Calculated properties

1. tetragonal CdAs2(100)/hexagonal BaAgSb(0001): r2SCAN+rVV10 W_sep 1.46 J m⁻², shortest nearest-neighbor distance across the interface 2.81 Å, interface dipole (ID) 2.33 eV
2. defect chalcopyrite ZnIn2Se4(100) on top of cubic BaSnO3(100): r2SCAN+rVV10 with HSE06 band edges VBM of ZnIn2Se4 relative to BaSnO3 -0.460 eV, CBM of ZnIn2Se4 relative to BaSnO3 -1.23 eV
3. cubic CaS(100)/tetragonal LaOF(100), lattice match 3: r2SCAN+rVV10 W_sep 1.07 J m⁻², shortest nearest-neighbor distance across the interface 2.43 Å, interface dipole (ID) 1.70 eV
4. Fm-3m Cu(111) on R-3 MnTiO3(0001): r2SCAN+rVV10 (remark: this method failed a lab check: work of separation) W_sep 1.09 J m⁻²
5. 2D heterostructure ZrNBr/SnS2: r2SCAN+rVV10 with HSE06 band edges (remark: this method failed a lab check: barrier for holes) VBM of SnS2 relative to ZrNBr -0.383 eV
6. SrHfO3/LaScO3 heterostructure, (001) orientation, at the in-plane lattice constant of SrHfO3: a dielectric-dependent hybrid+SOC (remark: this method failed a lab check: barrier for electrons) CBM of LaScO3 relative to SrHfO3 0.173 eV
7. tetragonal Hf3Te2(001)/cubic TiPtGe(100) Schottky contact: r2SCAN+rVV10 with HSE06 band edges (remark: this method failed a lab check: a barrier's change between two metals on one substrate) n-type Schottky barrier 1.13 eV, p-type Schottky barrier 0.377 eV
8. trirutile Bi2MgO6(100)/ferroelectric orthorhombic ZrO2(100): r2SCAN+rVV10 shortest nearest-neighbor distance across the interface 2.12 Å, interface dipole (ID) -0.105 eV